Simulation summary

According to r2SCAN meta-GGA, zirconia (C2/c, #15) (no spin) has a crystallographic density Dx of 4.37 g/cm3 and an atomisation energy per atom of 7.32 eV per atom. In the lab, ZrO2 (monoclinic, P21/c) shows a cohesive energy of 7.63 eV per atom (atomization enthalpy at 298 K, thermochemical cycle). In the lab, ZrO2 (α, P21/c) shows a density of 5.68 g/cm³.